First-principles data

We ran r2SCAN+rVV10 on LaCuTeSe in P21/c and found that its calculated energy gap is 0.67 eV. We ran r²SCAN on Ni2Cu49Ge6 in C2/m and found that its calculated energy gap is 0.00 eV. We ran HSE on Nb6Si2O11 in P-3m1 and found that its calculated energy gap is 0.77 eV. When Li3InSiSe5 in Pna21 is calculated with HSE, the calculated energy gap is 3.08 eV. We ran HSE on WMoO6 in P21/m and found that its calculated energy gap is 2.71 eV. We ran HSE on Cd2BeO3 in Cmc21 and found that its calculated energy gap is 2.15 eV. We ran HSE on HgSnAs2 in P-4m2 and found that its calculated energy gap is 0.00 eV. We ran HSE on Tl2O in P63/mmc and found that its calculated energy gap is 0.95 eV.